Calculations on SnSi₂ (P3m1, trigonal) (biaxial ε_∥ = +1.2%, (0001) plane) with r2SCAN yield an atomic volume of 25 Å³ per atom.
With MACE-MPA-0 (machine-learned potential), we obtain for Al₃Ga₂P₃Se₃ (Pmm2, orthorhombic) a transverse sound velocity v_t of the polycrystalline aggregate of 2.852 km s⁻¹ and a Debye characteristic temperature from elastic data of 333.0 K.
With HSE06, we obtain for AuCu₃ (R3̄m, rhombohedral) an electronic DOS in a window of about ±0.4 eV centered on the Fermi energy of 0.207 states/eV per atom.
Calculations on Cd₃Zn₂Se₂S₂Te (Imm2, orthorhombic) with HSE06 yield a mass per unit volume of 5.194 g/cc, an average nearest-neighbour interatomic distance of 2.486 Å, a unit-cell edge length a of 4.194 Å, a lattice constant b of 21.11 Å, a cell length c of 5.905 Å and a mean bond length at the Se site for 4-fold coordination of 2.544 Å.
With vdW-DF-cx, we obtain for FrInS2 (C2/c) (remark: doubtful: it includes the strain energy of another functional's geometry) an E_form of -1.0 eV per atom.
Calculations on Ag2Zn2AlInSe6 (P1) with r2SCAN yield an electron band mass of 0.12 m_e.
Calculations on Sc₂S₃ (Fddd, orthorhombic) with PBEsol yield an atomic volume of 21 Å³ per atom.
Calculations on Hf₂NbCN₂ (I4/mmm, tetragonal) with HSE06 yield a calculated energy band gap of 0.0 eV.
Calculations on InGa₃PSb₃ (P3m1, trigonal) with r2SCAN yield an electronic DOS in a window of about ±0.2 eV centered on the Fermi energy of 0.064 states/eV per atom.
Calculations on SnGe (Pmna, orthorhombic) (-1% uniaxial deformation along [010]) with r2SCAN yield a distance from Sn to its farthest first-shell neighbor of 2.811 Å and a strain averaged over the two transverse directions of 0.233 %.
Calculations on InGaAlAs₃ (P3m1, trigonal) with r2SCAN (remark: without LO-TO splitting) yield a highest optical phonon frequency at Γ of 365 1/cm.
With HSE06, we obtain for HfTiNi₆ (Cmmm, orthorhombic) an atomic volume of 12 Å³ per atom.
With PBEsol, we obtain for Ba2Co2OSe2F2 (I4/mmm) a transverse sound velocity v_t of the polycrystalline aggregate of 2.342 km s⁻¹ and a Debye characteristic temperature from elastic data of 298.6 K.
With LDA, we obtain for TaRuCo (P63/mmc) (+1.5% uniaxial strain along [0001]) an electronic DOS in a window of about ±0.2 eV centered on the Fermi energy of 0.668 states/eV per atom, a strain energy of 3.611 meV per atom and an applied uniaxial stress (σ > 0 for tension) of 5.837 GPa.
Calculations on LaPd₂Cd (R3̄m, rhombohedral) with rSCAN yield an atomic volume of 22 Å³ per atom.
With PBEsol, we obtain for Cd₃PBr₂Cl (Pm, monoclinic) an atomic volume of 32 Å³ per atom.